Calculated properties

formula	space group	functional	result
TiCrPt6	P4/mmm	DFT (r2SCAN)	average atomic basin volume of titanium from Bader analysis 8.6 Å^3; average atomic basin volume of chromium from Bader analysis 9.7 Å^3; average atomic basin volume of platinum from Bader analysis 16.9 Å^3
cubic intermetallic ThCoBi	F-43m	r2SCAN shifted to the HSE06 gap with spin–orbit coupling	direct absorption coefficient at 589 nm 60 per μm; theoretical maximum power conversion efficiency of a 0.5 μm thick solar cell from direct absorption 20.1 %
hexagonal CuTaS$_2$ (copper tantalum sulfide)	P6$_3$/mmc	DFT (r2SCAN)	abs(C$_Q$) for Ta 837 MHz; frequency of the uppermost Ta NQR line 179 MHz; zz component of the S electric-field-gradient tensor in its principal axis system 2.97 ×10²¹ V/m²; sulfur electric field gradient (EFG) asymmetry parameter 0.00; abs(C$_Q$) for S 4.98 MHz; frequency of the uppermost S NQR line 2.49 MHz
trigonal BaNpNbO$_6$ (barium neptunium niobium oxide)	P-31c	DFT (r2SCAN)	electron effective mass in the ab plane 3.6 m_0
Ca2Ni3PdAs4	P-4m2	DFT (r2SCAN)	nearest-neighbour Ni–As distance 2.32 Å; nearest-neighbour Pd–As distance 2.50 Å; nearest-neighbour Ca–As distance 3.15 Å
La5ScAg6	Immm	DFT (r2SCAN)	imaginary part of the interband dielectric function at 0.5 eV 76; imaginary part of the interband dielectric function at 0.75 eV 42; imaginary part of the interband dielectric function at 1 eV 26; imaginary part of the interband dielectric function at 1.25 eV 19; imaginary part of the interband dielectric function at 1.5 eV 16; imaginary part of the interband dielectric function at 2 eV 11
dipotassium rhodizonate (KC$_3$O$_3$)	-	DFT (r2SCAN)	convex hull distance ΔE$_{hull}$ 264 meV per atom; cohesive energy per atom 5.62 eV per atom; mass density 2.05 g/cc
cubic MgNiRuGe (magnesium nickel ruthenium germanide)	F-43m	DFT (r2SCAN)	average QTAIM charge of Mg 1.60 e; average QTAIM charge of Ni -0.45 e; average QTAIM charge of Ru -1.07 e; average QTAIM charge of Ge -0.08 e
triclinic VSO$_4$F	P-1	r2SCAN+U	magnetisation μ$_{0M}$ 0.27 T
Mg8PtGa2	C2/m	DFT (r2SCAN)	atomic volume 19.6 Å3/atom
monoclinic intermetallic Ca$_2$InGa$_2$	C2/m	DFT (r2SCAN)	5s orbital population per In atom (occupied states) 1.1; centre of gravity of the occupied In 5s states with respect to the Fermi energy -5.94 eV; 5p orbital population per In atom (occupied states) 2.4; centre of gravity of the occupied In 5p states with respect to the Fermi energy -2.82 eV; 4s orbital population per Ga atom (occupied states) 1.3; centre of gravity of the occupied Ga 4s states with respect to the Fermi energy -6.10 eV
monoclinic intermetallic Ba$_3$Rh$_2$Ga$_4$	C2/m	DFT (r2SCAN)	nearest-neighbour Rh–Ga distance 2.47 Å; nearest-neighbour Ba–Rh distance 3.31 Å; nearest-neighbour Ba–Ga distance 3.40 Å
monoclinic C$_4$H$_{10}$Cl$_2$GaN	P2$_1$/c	r2SCAN+rVV10	2p orbital population per N atom (occupied states) 4.0; centroid of the occupied N 2p PDOS (E$_{VBM}$ = 0) -3.67 eV; 1s orbital population per H atom (occupied states) 0.7; centroid of the occupied H 1s PDOS (E$_{VBM}$ = 0) -4.33 eV; 4s orbital population per Ga atom (occupied states) 0.8; centroid of the occupied Ga 4s PDOS (E$_{VBM}$ = 0) -6.56 eV
Ti2CTe	R3m	DFT (r2SCAN)	⟨ε$_2$^inter⟩ (800–2500 nm) 35
Sc2TiTaN4	P2/m	DFT (r2SCAN)	reflectance at a wavelength of 450 nm 22 %; reflectance at a wavelength of 550 nm 65 %; reflectance at a wavelength of 633 nm 78 %; reflectance at a wavelength of 650 nm 79 %
monoclinic intermetallic CsKZnSn	P2$_1$/m	DFT (r2SCAN)	5s orbital population per Sn atom (occupied states) 1.7; centroid of the occupied Sn 5s PDOS (E$_{VBM}$ = 0) -6.68 eV; 5p orbital population per Sn atom (occupied states) 4.1; centroid of the occupied Sn 5p PDOS (E$_{VBM}$ = 0) -1.30 eV
RbTlZnF6	P312	DFT (r2SCAN)	valence-band separation E$_{v1}$ − E$_{v2}$ 0.00 eV
Cd4Te3Se	R3m	hybrid DFT (HSE06)	theoretical energy gap 1.19 eV
tetragonal intermetallic Pd$_2$CuIn	P4/mmm	DFT (r2SCAN)	abs(C$_Q$) for Cu 15.1 MHz; frequency of the uppermost Cu NQR line 7.56 MHz; zz component of the In electric-field-gradient tensor in its principal axis system -2.72 ×10²¹ V/m²; indium electric field gradient (EFG) asymmetry parameter 0.00; abs(C$_Q$) for In 50.7 MHz; frequency of the uppermost In NQR line 8.45 MHz
orthorhombic intermetallic Ir$_5$Ga$_6$	Immm	DFT (r2SCAN)	real part of the dielectric constant at a wavelength of 633 nm 1.0; imaginary part of the dielectric function at 633 nm 25
La4GeBiS2	P2/m	r2SCAN+rVV10	formation energy from the elements -1.77 eV per atom
monoclinic Yb$_2$RhIrO$_6$ (ytterbium rhodium iridium oxide)	C2/m	DFT (r2SCAN)	Yb atomic magnetic moment μ(Yb) 0.74 μB; Rh atomic magnetic moment μ(Rh) 0.04 μB; Ir atomic magnetic moment μ(Ir) 0.20 μB
rhombohedral Zr$_2$AuP (zirconium gold phosphide)	R-3m	DFT (r2SCAN)	4d orbital population per Zr atom (occupied states) 3.1; centre of gravity of the occupied Zr 4d states with respect to the Fermi energy -2.71 eV; 5d orbital population per Au atom (occupied states) 9.6; centre of gravity of the occupied Au 5d states with respect to the Fermi energy -4.95 eV; 3p orbital population per P atom (occupied states) 3.7; centre of gravity of the occupied P 3p states with respect to the Fermi energy -4.06 eV
triclinic C$_{13}$H$_{15}$NO$_2$	P-1	r2SCAN+rVV10	conduction-band effective mass 8.70 m_0